First-principles data

| Crystal | Symmetry | System | Method | Remark | Mean electron mass [m_e] |
|---|---|---|---|---|---|
| ordered InSe0.5S0.5 | No. 164 | - | PBE+D4 | - | 0.09 |
| ordered Ga0.5Al0.5As | No. 8 | ε = +1.6% along [100], all other strain components zero | PBEsol | - | 0.06 |
| WMoS3Se | No. 8 | - | GFN1-xTB (tight binding) | doubtful: it relaxed to a cell whose proportions differ from the given one's by over 8% | 0.84 |
| ordered Ge0.5Si0.5O2 | No. 173 | at 6 GPa | PBEsol | - | 0.88 |